formula  theory  result
Σ11(332) GB in molybdenum  r2SCAN meta-GGA  grain boundary excess energy 1.94 J/m2; excess volume V_ex 0.236 angstrom; RA 0.8556 fΩ m²
Σ13(510) GB of Cu (structure II)  LDA (VASP, on a learned potential's structure)  grain boundary excess energy 1.19 J/m2